First-principles data

## In3PTe2Se (space group Pmn21)
r²SCAN+rVV10 results
crystal density: 5.39 g cm⁻³
cohesive energy (E_coh): 3.19 eV atom⁻¹

## Ti6GaGe(20-21) (space group P-6m2)
r2SCAN meta-GGA results
surface energy: 1.97 J m-2